Formula; Symmetry; Case; Functional; Remark; Result
hexagonal rhenium diboride; No. 194; single-crystalline, (10-11) top surface, I ∥ [-12-10], specularity parameter p = 0 at all surfaces; r2SCAN + a Boltzmann size-effect model; "not checked against measurements; its bulk resistivity comes from a calculation that missed its lab check"; "thin-film resistivity at 295 K (5 nm thick) 30.8 μΩ cm; thin-film resistivity at 295 K (10 nm thick) 21.8 μΩ cm; thin-film resistivity at 295 K (20 nm thick) 17.0 μΩ cm"
the aqueous equilibrium [Ga(H2O)6]³⁺ + CH3O3S⁻ ⇌ [Ga(CH3O3S)(H2O)5]²⁺ + H2O; -; ligand, in any protonation state: methanesulfonate; ωB97M-V/SMD//B3LYP-D4 with 12 explicit outer waters; "this method missed its lab check; the method's mean absolute error on like measurements is 1.8 log units"; "log10 of the binding constant at 25 °C 1.4; standard Gibbs energy of reaction at 25 °C -7.8 kJ/mol"
interstitial O in amorphous InGaZnO4; -; mean over sites, Fermi level at the conduction band minimum, against ½O2; DD-PBE0; "a learned potential made the glass; not checked against measurements, and a related check on crystals missed"; "formation energy (charge 0) 0.95 eV; formation energy (charge -2) -1.86 eV"
monoclinic HfO2; P21/c; Ti on Hf's site next to interstitial O, in its lowest form at each charge; DD-r2SCAN; not checked against measurements; "lowest principal value of the elastic dipole (positive if it expands the crystal) (charge 0) -9.0 eV; middle principal value of the elastic dipole (positive if it expands the crystal) (charge 0) -4.2 eV; highest principal value of the elastic dipole (positive if it expands the crystal) (charge 0) -1.3 eV"
C2H4* dissociation to CH2CH* + H* on the CoAl(110) surface exposing both Al and Co; -; -; r2SCAN+rVV10//rev-vdW-DF2; "not checked against measurements; the slab's lower magnetic state isn't used"; reaction energy (each species adsorbed separately) -0.22 eV
Mg-doped orthorhombic Pbcn HfO2 with 3.12% of cation sites doped and charge-compensating O vacancies on 1.56% of O sites; -; Hf31MgO63 SQS supercell, one configuration, matched to the polar phase's (001) plane at -1% biaxial strain, own lowest-energy orientation; r2SCAN+rVV10; -; "volume per cation site 36.25 Å³; mean in-plane stress (positive if tensile) 0.6 GPa"
pair of neutral O and Ir atoms in vacuum; -; lowest electronic state found, head-on collision, vs. center-of-mass energy; scalar-relativistic PBE0; "not checked against measurements; lacks spin-orbit coupling, which matters here"; "distance of closest approach (at 1 eV) 1.332 Å; distance of closest approach (at 3 eV) 1.294 Å; distance of closest approach (at 10 eV) 1.205 Å; distance of closest approach (at 30 eV) 1.068 Å; distance of closest approach (at 100 eV) 0.870 Å"
SiCl2I/t-MoSi2(112) (Si-terminated); -; -; optB88-vdW//rev-vdW-DF2; "the same calculation in rev-vdW-DF2 missed its lab check; some starts fell apart, so it may be short-lived"; formation energy (against HCl(g), SiH4(g), HI(g) and H2(g)) -3.68 eV
reaction Ni(CH3CH(CH2)CH3)(tmeda)Cl* → Ni(CH3C(CH2)CH3)(tmeda)Cl* + H* on Al/Ni-terminated NiAl(110); -; tmeda: tetramethylethylenediamine; harmonic transition-state theory on r2SCAN+rVV10//rev-vdW-DF2; the same calculation in rev-vdW-DF2 missed its lab check on barriers; "log10 of the forward rate constant in s⁻¹ (200 °C) 1.1; log10 of the forward rate constant in s⁻¹ (300 °C) 3.3; log10 of the forward rate constant in s⁻¹ (400 °C) 4.8; log10 of the backward rate constant in s⁻¹ (300 °C, per site at unit coverages) -0.3"
the reaction Ti(NH)Cl4* → Ti(NH)Cl3* + Cl* on N/Ti-terminated TiN(100); -; -; rev-vdW-DF2; this method missed its lab check; activation barrier from the adsorbed reactant 0.50 eV
polar Pca2₁ HfO2 containing La on 6.25% of cation sites together with compensating O-site vacancies on 1.56% of O sites; -; (111) film, -2% biaxial strain, Hf30La2O63 SQS cell, single domain, axis 1 = long axis, axis 3 ∥ P (fluorite reference); DFT (LDA); not checked against measurements; "elastic constant C11 425 GPa; elastic constant C22 385 GPa; elastic constant C33 380 GPa; elastic constant C23 140 GPa; elastic constant C13 150 GPa; elastic constant C12 180 GPa"
bare, unpassivated (-111) surface of the monoclinic polymorph of ZrO2; -; "surface Zr atom (bonded to 6 O, and to S of the adsorbate; 1.1 Å below the adsorbate-free surface's top heavy atom) beside intact adsorbed EtSH, 0.75 nm⁻² coverage"; HSE06 ΔSCF on r2SCAN+rVV10 geometries; "its lab check passed, but had no case like this; less sure for a transition metal in a compound"; core-level Zr 3d5/2 binding-energy shift (relative to the substrate's own line) 0.10 eV
pseudomorphic Al0.25Ga0.75N on GaN(0001); -; "N atom (bonded to 4 Ga at 1.94 to 1.96 Å; 5.0 Å from the defect's centre; 1.0 Å into the GaN from the interface at the N face (000-1) of GaN) at interstitial H (charge -1; 0.3 Å into the Al0.25Ga0.75N from the interface at the N face (000-1) of GaN) in a stack"; r2SCAN ΔSCF on HSE06 geometries; "atoms' shifts narrowly missed their lab check; one small model of the interface; the alloy is an ordered stand-in"; core-level N 1s binding-energy shift (relative to the same atom without the defect) -0.28 eV
a-In–Ga–Zn–O with cation ratio In:Ga:Zn = 2:1:3; -; "Zn atom (bonded to 4 O; 3.60 Å from the defect) at an O vacancy (charge 0; the missing O was bonded to 1 In and 2 Zn; nearest metals In at 1.2 Å, Zn at 2.3 Å, Zn at 2.4 Å, In at 3.0 Å and Zn at 3.1 Å)"; LAK on r2SCAN geometries; "such values missed their lab check; a learned potential made the glass; includes a lasting rearrangement of the glass"; quadrupole coupling C_Q of ⁶⁷Zn 20.9 MHz
ZrO2 (polar orthorhombic, No. 29) doped with Y and Nb on 6.25% and 6.25% of the cation sites respectively; -; zero pressure, single Zr28Y2Nb2O64 SQS realization, uniform (no nucleation or domain walls) switching through the tetragonal phase; r2SCAN+rVV10; -; "mean travel of the anions relative to the cations 0.569 Å; effective charge of an anion over its travel -1.98 e"
antipolar orthorhombic (Pbca) ZrO2 doped with 6.25 cat.% Ge; -; Zr30Ge2O64 SQS supercell, one configuration, matched to the polar phase's (001) plane at -1% biaxial strain, own lowest-energy orientation; r2SCAN+rVV10; -; "volume per cation site 33.20 Å³; mean in-plane stress (positive if tensile) -0.8 GPa"
formation of SiF3(OOH) and SiH3(OH) from SiF3(OSiH3) and H2O2 in aqueous solution; -; in pure water, 1 M undissociated molecules, continuum solvation only; ωB97M-V/C-PCM//B3LYP-D4; checked against only a few measurements; Gibbs energy of reaction at 25 °C 42.5 kJ/mol
solid Sc(C8H17N2)3 (C8H17N2 has SMILES CC[N-]C(C)=NC(C)(C)C); -; molecular crystal, space group P21/c, 4 formula units per primitive cell, hypothetical packing copied from the Gd analogue; rev-vdW-DF2; "this method missed its lab check on differences between like compounds; this functional's sublimation energies depend on the pseudopotentials"; "static sublimation energy (no vibrations) 140.2 kJ/mol; sublimation enthalpy at 298 K (estimated as the static energy minus 2RT) 135.3 kJ/mol; energy to separate the crystal into unrelaxed molecules 157.3 kJ/mol; energy change of a free molecule on relaxing from its shape in the crystal -17.1 kJ/mol"
pre-reactive complex in the gas-phase reaction of MoOCl4 with Si(OCH3)(OSiH3)3 to give MoO(CH3O)Cl3 and SiCl(OSiH3)3; -; "singlet; second reactant: a molecular model of a methoxy group; surface modeled: silica"; r2SCAN-D4//ωB97X-D3(BJ); not checked against measurements; enthalpy at 298 K relative to the separated reactants -52.3 kJ/mol
hexagonal Zr3Al3C5; No. 194; r2SCAN-optimized geometry; HSE06 + Boltzmann transport with a constant mean free path; not checked against measurements; "transverse orbital magnetoresistance Δρ/ρ (averaged over three axes, with field times mean free path at 100 T nm) 0.76 %; transverse orbital magnetoresistance Δρ/ρ (averaged over three axes, with field times mean free path at 1000 T nm) 46 %; longitudinal orbital magnetoresistance Δρ/ρ (averaged over three axes, with field times mean free path at 100 T nm) 0.017 %; longitudinal orbital magnetoresistance Δρ/ρ (averaged over three axes, with field times mean free path at 1000 T nm) 0.66 %"
a-In–Ga–Zn–O with cation ratio In:Ga:Zn = 4:2:3; -; Zn atom (bonded to 4 O at 1.91 to 2.12 Å), defect-free, melt-quenched sample 5; LAK on r2SCAN geometries; "such values missed their lab check; a learned potential made the glass"; quadrupole coupling C_Q of ⁶⁷Zn 28.6 MHz
clean ruthenium (0001) surface; -; "reaction [C2H5O]* + Hf(OtBu)4 → OtBu* + [C2H5O]Hf(OtBu)3 (Hf(OtBu)4 = tetrakis(tert-butoxo)hafnium) at a full inhibitor layer of ethanol (bound by EtOH → C2H5O* + ½ H2; 5.7 per nm²), 10 Pa gas pressure, 1.57 nm² cell"; transition-state theory on optB88-vdW//r2SCAN+rVV10; "not checked against measurements; from a constrained structure, not a true saddle; the final products' energy is unknown; with estimated vibrations"; "log10 of the net rate per site in s⁻¹, ignoring competing reactions (150 °C) -37.0; log10 of the net rate per site in s⁻¹, ignoring competing reactions (250 °C) -31.0; log10 of the net rate per site in s⁻¹, ignoring competing reactions (350 °C) -26.8"
a-In–Ga–Zn–O with cation ratio In:Ga:Zn = 3:1:2; -; 24 Zn atoms, defect-free, melt-quenched sample 2; LAK on r2SCAN geometries; "such values missed their lab check; a learned potential made the glass"; "mean size of the quadrupole coupling C_Q of ⁶⁷Zn (over all) 19.9 MHz; mean size of the quadrupole coupling C_Q of ⁶⁷Zn (over the 20 bonded to 4 O) 19.8 MHz; mean size of the quadrupole coupling C_Q of ⁶⁷Zn (over the 4 bonded to 5 O) 20.8 MHz"
pristine α-Al2O3(0001); -; C atom (bonded to 2 F and C, and to O of the surface) of intact adsorbed hexafluorobutadiene, 0.73 nm⁻² coverage; PBEsol ΔSCF on r2SCAN+rVV10 geometries; its lab check passed, but had no case like this; core-level C 1s binding energy (from the vacuum level of the adsorbate-free surface, calibrated to one measured line) 296.50 eV